| crystal | space group | functional | remark | calculated VBM–CBM gap [eV] |
|---|---|---|---|---|
| SrHfAsN | P4/nmm | HSE06 | - | 0.5 |
| monoclinic Be2Zn2HgS5 | C2 | HSE06 | - | 3.4 |
| orthorhombic CdHoRbSe3 | Cmcm | HSE06 | 4f levels left out | 3.0 |
| triclinic Pb17K14O24 | P1 | HSE06 | - | 2.2 |
| tetragonal Bi4Zn3RhHf10Cs | P4mm | r²SCAN+rVV10 | - | 0.0 |
| majindeite (Mo3Mg2O8) | - | HSE06 | - | 3.0 |
| cubic CdMg3S4 | P-43m | r²SCAN | - | 3.3 |
| tetragonal Nb3HfSe2 | P4mm | r²SCAN+rVV10 | - | 0.0 |
| tetragonal Zn7Cu3Ni12RbTe2 | P4/mmm | r²SCAN | - | 0.0 |
| tetragonal Sn8ZnSr7O24 | P-4m2 | r²SCANh | - | 3.3 |
| cubic Gd3CaN4 | Pm-3m | r²SCAN | - | 0.0 |
| triclinic In41CuNi18Na | P1 | r²SCAN | - | 0.0 |